Calculated properties

compound	space group	theory	C11 [GPa]	C12 [GPa]	C44 [GPa]
cubic ErPdCu4 intermetallic	No. 216	DFT-r2SCAN	205	104	45.9